DFT results

bare (111)-oriented gold surface, ordered monolayer of the alkyne C8H6 (R-C≡CH → RCC* + ½ H2, R = phenyl), 3.43 molecules/nm², 1 per cell / rev-vdW-DF2 (remark: this kind of calculation missed its lab check; without the herringbone reconstruction) / height of the monolayer's topmost atom above that of the uncoated surface, excluding hydrogen atoms 6.1 Å
Si32C16O48H32 model of organosilicate glass (SiCOH) in which one bridge in four is CH2, reaction Si-C + HBr → Si-Br + H-C of one molecule with one Si-C bond, representative scissile bond of 1.84 Å, attacked Si center bearing 3 O and 1 C, departing C bearing 2 H and 2 Si, angled 110°, 110° and 110° from that bond / r²SCAN+rVV10 (remark: this method missed its lab check on reaction energies; the glass is a bond-switching model) / reaction free energy (25 °C, 1 bar of each gas) 0.99 eV / reaction free energy (400 °C, 1 bar of each gas) 1.55 eV / reaction free energy (900 °C, 1 bar of each gas) 2.27 eV
amorphous In-Ga-Zn oxide (In:Ga:Zn = 4:1:1), In atom (bonded to 6 O; 2.67 Å from the defect) at two interstitial H from a split H2 (charge 0; as one H on metal and a hydroxyl; the metals nearest to either H are In at 1.8 Å, In at 2.6 Å, In at 2.6 Å, In at 2.6 Å and In at 2.7 Å) / HSE06 on r²SCAN geometries (remark: such values missed their lab check, which had only other elements; a learned potential made the glass) / ¹¹⁵In C_Q -175 MHz
α-cristobalite SiO2(101) with 4.9 single silanols per nm², band of the Si-O stretch of OH bonded to Si (mixed with the motion of the slab's own bonds; 2 modes per cell) at the reacting site after the step O-H* + SiH2I2 → O-SiH2I* + HI, 1.6 nm² cell / r²SCAN+rVV10 (remark: the product may have lower forms) / average length of the stretching bonds 1.626 Å / interatomic force constant along the bond axis, from the Cartesian Hessian 26.9 eV/Å² / proportion of the band due to the named motion 69 %
ScAl in Pm-3m, No. 221, Mn diffusion via vacancies, Al-site substitutional–vacancy pair, vacancy also on the Al site / optB86b-vdW on r²SCAN geometries (remark: not checked against measurements; the whole cell distorts, so it may depend on the cell's size; an upper bound; activation energies built on it missed their lab check) / migration barrier in all three dimensions 2.62 eV / highest transition-state energy among the impurity hops, referenced to the ground-state impurity–vacancy complex 1.72 eV
amorphous In-Ga-O with In:Ga = 1:1, O atom (bonded to 3 Ga; 2.78 Å from the defect) at an O vacancy (charge +2; the missing O was bonded to 3 Ga; nearest metals Ga at 2.2 Å, Ga at 2.2 Å, Ga at 2.8 Å, Ga at 2.9 Å and Ga at 3.5 Å) / DFT (r2SCAN) (remark: not checked against measurements; a learned potential made the glass; without the cell's charged background, about 0.2 eV higher per unit of positive charge; with the core hole its sign may differ) / initial-state O 1s core-level binding energy shift relative to the O average in the defect-free film 0.08 eV / initial-state O 1s core-level binding energy shift relative to the same atom in the defect-free structure -0.08 eV
F-covered AlN(0001) (3 F per 4 topmost Al), Cl atom (bonded to Al, and to Al of the surface; Cl-Al 2.39 Å, Cl-surface Al 2.24 Å) of intact adsorbed AlCl3, adsorbed at an areal density of 1.00/nm² / PBEsol ΔSCF on r²SCAN+rVV10 geometries (remark: not checked against measurements; the slab has an unscreened polarization field; partly dissociated, with a bond stretched by over 18%; at best metastable, as a reacted form is lower; a bond of the surface opens) / Cl 2p3/2 binding energy shift relative to Cl bonded to Al in gas-phase AlCl3 -0.77 eV
bare Ge(100), with buckled dimers (p(2×2)), Cl atom (bonded to Ge of the surface) of the adsorbed product of the step AlCl3 → AlCl2* + Cl*, coverage 0.78 per nm² / r²SCAN+rVV10 (remark: the product may have lower forms) / Cl–Ge bond length to the surface 2.19 Å / height h above the top non-H atom of the adsorbate-free slab 1.5 Å
hydroxylated hexagonal La2O3(0001), with 10.0 OH per nm², reaction O-H* + HfCp(NMe2)3 → O-Hf(C5H5)(NMe2)2* + HNMe2 (first ligand exchange), in-plane supercell area of 1.20 nm² / RPBE//r²SCAN+rVV10 (remark: not checked against measurements) / reaction energy from separated reactants to separated products -0.22 eV / ΔE_rxn (separated reactants → separated products, best site found) 0.13 eV / reaction energy ΔE from non-interacting reactants to adsorbed products, desorption not included 0.72 eV / gaseous product desorption energy -0.94 eV
As2Se3 with an amorphous structure, reaction As-As + HCl → As-Cl + H-As of one molecule with one As-As bond, at a single 2.55 Å bond chosen to give a low transition state, with the attacked As bonded to 2 Se and 1 As and the departing As bonded to 1 Se and 2 As at 85° and 101° to the bond / r²SCAN+rVV10 (remark: a learned potential made the glass) / change in zero-point energy on forming the prereaction complex from the gas-phase molecule and the empty glass 0.03 eV / ΔE_ZPE for the reaction (starting from the free gas and the empty glass) 0.05 eV
elementary step SiH2Cl2* → SiH2Cl* + Cl* on Mo3Si(110) (Si termination) with N(CH3)2 pre-adsorbed at 3.7 per nm², in-plane cell area 1.35 nm² / RPBE//rev-vdW-DF2 (remark: the layer rearranges into a higher form than its reference, and a lower one may exist; the search may have missed a lower arrangement of the layer) / reaction barrier measured from the adsorbed reactant 0.78 eV / transition-state energy relative to the separately adsorbed products 0.25 eV / E_a,app (from the gas-phase reactant) 0.53 eV / transition-state destabilization relative to the clean surface, both energies referenced to the gas (positive = less stable) 0.95 eV
SnO2 with an amorphous structure, reaction Sn-O + H2O → Sn-OH + H-O of one molecule with one Sn-O bond, with the molecule sitting beside a single 1.97 Å bond picked because its product lies low, unreacted, with 5 O on the attacked Sn and 2 Sn on the leaving O at 142° to the bond / r²SCAN+rVV10 (remark: a learned potential made the glass; other bonds change too) / Sn–O distance (attacked atom to leaving atom) 1.97 Å / distance of the molecule's oxygen atom from the attacked tin atom 2.45 Å / d(O_molecule–H_transferred) 0.99 Å / r(leaving O···transferred H) 2.75 Å
W substituting for Sc at the Σ5 (310)[001] symmetric tilt grain boundary in L12 Al3Sc, 0.95 solute atoms per nm² / DFT (r2SCAN) / nearest-neighbor W-Al distance (shortest) 2.72 Å / solute-induced expansion normal to the boundary (relative to the clean boundary) -0.04 Å
α-Al2O3 in R-3c, No. 167, Hg incorporated on the Al sublattice, charge +1, spin 1, about C3 symmetry, nucleus: Al with 6 O at 1.82 to 1.97 Å, 2.9 Å from the atom with the most spin, mean of 3 alike / PBEsol on HSE06 geometries (remark: the isotropic part lacks core polarization) / a_iso(²⁷Al) -4.87 MHz / ²⁷Al anisotropic hyperfine constant b (A∥ = a + 2b) 0.26 MHz
IrCl(CO)3* → Ir(CO)3* + Cl* on Ir-precovered Al/Ir-terminated IrAl(110) (15.6 Ir/nm²), in-plane cell area 1.02 nm² / harmonic transition-state theory on RPBE//rev-vdW-DF2 (remark: may be too fast, as any rise to the separated fragments isn't counted) / log10 of the reactive sticking probability at 300 °C 0.0
interstitial O near the a-HfO2/a-Al2O3 interface, located 1.7 Å inside the amorphous Al2O3 layer from interface 1, coordinated by 2 Al + 1 Hf at charge +2 and by 3 Al at charge -2, Fermi level set to the amorphous HfO2 VBM, chemical potential from the O2 molecule / DFT (r2SCAN) (remark: one site in one model; the defect moves or rebonds away from this site; its depth differs with its charge; not checked against measurements) / defect formation energy in charge state +1 0.37 eV
elementary step MoOBr3* + * → MoBr3* + O* on Mo5Si3(110) with Si termination / optB88-vdW//rev-vdW-DF2 (remark: this method puts whole depositions too far uphill) / reaction energy with each species adsorbed separately -1.25 eV
regular germanium-germanium bond close to the Ge(001)/nitrided GeO2 interface, 1.1 Å into the Ge from interface 2, total charge 0, reaction: among the atoms of Ge-Ge + NH3, a step that breaks Ge-N, Ge-Ge and N-H and forms Ge-H, Ge-H, Ge-O and Ge-N / r²SCAN+rVV10 (remark: one path at one site in one model; a more direct path may be much lower; an end point may not be fully relaxed; more than one step, with one saddle converged; not checked against measurements) / transition-state energy relative to the isolated neutral site and gas-phase NH3 1.92 eV
Si, substitutional Se atom adjacent to a substitutional Bi atom, charge 0, spin 1/2, about C3v symmetry, nucleus: Si with 3 Si at 2.33 to 2.34 Å and 1 Se at 2.44 Å, with the most spin, mean of 3 alike / hybrid DFT (HSE06) (remark: probably depends on the cell's size) / spin density integrated over the atom's Voronoi cell 0.108 electrons / local s-channel spin population (PAW-sphere projection) 0.003 electrons / integrated p spin density inside the atomic PAW sphere 0.036 electrons
Hf(CpH)(NH2)Cl2 adsorbed on Hf/N-terminated HfN(100) / rev-vdW-DF2 / smallest bond length between Hf of the adsorbate and N of the surface 2.23 Å / minimum Hf-Hf bond length between adsorbate and surface 3.12 Å / smallest bond length between C of the adsorbate and Hf of the surface 2.51 Å / smallest bond length between Cl of the adsorbate and Hf of the surface 2.54 Å / smallest bond length between N of the adsorbate and Hf of the surface 2.27 Å / largest Hf-C bond length inside the adsorbate 2.52 Å
Mo(110)-(2×1)-O with O in threefold hollows at half-monolayer coverage, band of the in-plane vibration of H bonded to three Mo (mixed with the up-and-down vibration of H bonded to three Mo; the higher in wavenumber of 2 such; one mode per cell) at the reacting site after the step N2H4 → NHNH2* + H* (N2H4 dissociates at a bond to H), in-plane cell area of 1.1 nm² / DFT (PBEsol) (remark: such values missed their lab check in r2SCAN+rVV10; the product may have lower forms) / harmonic vibrational wavenumber ν̃ 906 cm^-1
homogeneous gas reaction in which RuH2Cl2 and SiH4 swap ligands to yield RuH3Cl and SiH3Cl / r²SCAN-D4//ωB97X-D3(BJ) (remark: not checked against measurements; a species has a lower, rearranged form; a species is a high-lying singlet, not what would really form) / ΔH_r(T = 298 K) 58.8 kJ/mol
hydrogenated amorphous silicon, with 10% H (modelled as H12Si108), reaction Si-H + CH3OH → Si-OCH3 + H2 of one molecule with one Si-H bond, at one 1.49 Å bond picked as typical, with the attacked Si bonded to 1 H and 3 Si, and the leaving H to 1 Si, in the product / r²SCAN+rVV10 (remark: a learned potential made the glass) / distance of the molecule's oxygen atom from the attacked silicon atom 1.66 Å
the reaction Rh(C2H4)(Cp)* → Rh(Cp)* + C2H4* on Rh(100) / rev-vdW-DF2 (remark: the barrier may be far too high, as the path may not begin at the reactant's lowest pose) / breaking Rh-C bond distance at the TS 3.10 Å / TS imaginary mode frequency with a frozen slab (absolute value) 99 cm^-1 / Bader charge on the adsorbate in the transition state (net) -0.35 e / ZPE difference between transition state and initial state -0.01 eV
hydroxyl-covered monoclinic ZrO2(-111) with a bridging OH density of 4.5 × 10¹⁴ cm⁻², O atom (in C9H17N2O3Zr; bonded to 2 O) of the adsorbed product of the step O-Zr(C5H5)(NMe2)2* + O3 → O-Zr(C5H5)(NMe2)(NMeCH2-OOOH)* (earlier: ZrCp(NMe2)3 binds at O-H and loses NMe2 as HNMe2), adsorbed at an areal density of 0.75/nm² / r²SCAN+rVV10 (remark: the product may have lower forms) / shortest O–O bond 1.40 Å / maximum O–O bond length 1.49 Å / height h above the top non-H atom of the adsorbate-free slab 1.6 Å
acid hydrolysis of the In–As bond in the InAs cluster model In(OH)2(H2O)-AsH2 by aqueous H3O⁺, 1 M etchant, +6 explicit H2O, hydrolytic cleavage / LC-ωPBE-D3(BJ)/SMD//B3LYP-D4 (remark: this method missed its lab check; the change with temperature is unreliable; the metal has fewer neighbors than in many solids, so may react far more easily than its film; the metal may hold too few waters; ωB97M-V's barriers on metals are below measured ones) / log10 of the Eyring rate constant per bond (s⁻¹) at 80 °C and 1 M etchant 1.8 / log10 of the Eyring rate constant per bond (s⁻¹) at 160 °C and 1 M etchant 3.8
Ce-doped wurtzite ZnO with Ce on 4.17% of cation sites and charge-compensating vacancies on 4.17% of cation sites, zero pressure, one Zn44Ce2O48 SQS / DFT (r2SCAN) (remark: not checked against measurements) / unit-cell parameter a 3.228 Å / unit-cell parameter c 5.246 Å
Al3Hf in I4/mmm, No. 139, D0_22 structure, 0.2 at.% excess Hf / PBEsol + transition-state theory with r²SCAN vibrations (remark: the same calculation in r2SCAN missed its lab check on diffusion in compounds; a lower path may exist) / E_a of Hf net-transport diffusivity (not tracer) at 300 °C, ⊥ c 2.84 eV / log10[D_Hf (cm² s⁻¹)] for net mass transport, not tracer diffusion, at 100 °C, ⊥ c -42.5 / log10[D_Hf (cm² s⁻¹)] for net mass transport, not tracer diffusion, at 300 °C, ⊥ c -29.2 / log10[D_Hf (cm² s⁻¹)] for net mass transport, not tracer diffusion, at 400 °C, ⊥ c -25.4
Ti substitutional for W at the C11b WSi2 (211) twin boundary, area per solute atom of 0.85 nm² / RPBE (remark: not checked against measurements) / minimum segregation energy over all sites, relative to a substitutional site in bulk WSi2 (negative if bound) -0.32 eV
MgZnO2(Pmc21):Al_Zn 12.5%, 2.6×10²¹ cm⁻³, ordered alloy, periodically repeated neutral dopants, lattice constants fixed at the undoped r2SCAN values, no SOC / TASK on r²SCAN geometries (remark: not checked against measurements) / energy shift of the top of the valence band on doping, with the cores of the host atoms lined up -0.085 eV / fraction of spectral weight preserved at the valence band edge 78 % / Al character of the VBM 0.1 % / change in CBM energy due to doping, with the host atom cores as reference -0.187 eV / spectral weight retained by the conduction band edge 99 % / Al contribution to the conduction band minimum 1.9 %
InP (F-43m) with Tl on 6.25% of the In sites (1.2×10²¹ cm⁻³), periodic array of neutral dopants, at the undoped r2SCAN+rVV10 lattice, no spin-orbit coupling / HSE06 on r²SCAN geometries (remark: not checked against measurements) / CB group velocity divided by that of the pristine host, corrected for supercell folding and taken at the level one electron per impurity atom would reach 1.01 / spectral weight retained by the unfolded CB at the energy that one electron per dopant would fill it to 80 % / thallium admixture in the conduction band at the level reached if each dopant gave one electron 14 % / host CB weight on the substitution site before doping (at E_F for one electron per dopant) 3.5 %
the gas-phase silylation VOCl3 + SiH2Cl2 → VO(SiHCl2)Cl2 + HCl / transition-state theory with Eckart tunneling on PBE0-D3(BJ)//ωB97X-D3(BJ) (remark: not checked against measurements) / log10(k_∞/cm³ molecule⁻¹ s⁻¹) at 100 °C -34.5 / log10(k_∞/cm³ molecule⁻¹ s⁻¹) at 200 °C -30.2 / log10(k_∞/cm³ molecule⁻¹ s⁻¹) at 300 °C -27.4 / log10(k_∞/cm³ molecule⁻¹ s⁻¹) at 400 °C -25.4